Computed values

Cr3Pd2 (I4/mmm), (110) surface, 5.9 Å film by r2SCAN (remark: doubtful) → mean nearest-neighbor separation 2.526 Å, height difference between the highest and lowest nuclei in the film 4.373 Å, smallest interatomic separation 2.444 Å
SrMgIrO6 (P312), (11-20)-oriented surface, film 10.4 angstroms in thickness by HSE06 → computed bandgap 1.1 eV
Ta3Mo (I4/mmm), V_Ta⁰ defect (site 2 of 3), simulation box of 32 atoms by PBEsol → mean density of states in a window of roughly ±0.4 eV centred on EF 1.076 states/eV per atom
Hf2GaN (P6_3/mmc), Ga_i⁰ defect, relative to the pure elements, supercell of 32 atoms by PBEsol → ΔEf 0.6 eV
Ir2AuZn3 (P4/mmm), Al_Zn defect (next to 4 Au, 4 Ir and 6 Zn), 1-in-12 replacement by PBEsol → substitution energy E_sub -1.3 eV
InBiO4 (P2/c), neutral In-on-Bi antisite, 24-atom cell, from the pure elements by LAK (remark: doubtful: it includes the strain energy of another functional's geometry) → ΔEf 0.6 eV
Ti4WCo3 (P4/mmm) by MACE-MPA-0 (machine-learned potential) → lowest Γ-point phonon frequency excluding acoustic modes (imaginary reported as negative) 59.41 1/cm
Ba4CaF10 (I4/m), Ca_Ba⁰ defect, simulation box of 30 atoms by DD-r²SCANH → computed largest energy gap near the Fermi level 11.46 eV, computed energy gap between occupied and unoccupied states 11.46 eV
Sr3Hg2SnGe (C2/c) by r2SCAN → computed bandgap 0.0 eV
Ca3Ag2Zn (C2/m), Cd substituting for Ag, 1 in 8 by PBEsol → substitution energy E_sub -0.1 eV
Mg2Y3Ag (P4/mmm) by HSE06 → mean density of states in a window of roughly ±0.4 eV centred on EF 0.716 states/eV per atom
Heusler TiCu2Al, Re_Ti defect, 1-in-8 replacement by HSEsol → mean density of states in a window of roughly ±0.4 eV centred on EF 0.354 states/eV per atom